A (201) slab of TaNS (P2₁3) was studied in r2SCAN, where its surface energy γ equals 1.20 J/m².
Within r2SCAN, a (02-21) slab of TlTbF₄ (P3m1) is found to have a surface energy γ of 0.39 J/m².
The (20-21) surface of ScW2C3 (P63/mmc) was studied in PBEsol, where its surface energy γ equals 3.05 J/m².
A (10-14) slab of Sc₂BiS (R-3m) was studied in r2SCAN, where its surface energy γ equals 0.45 J/m².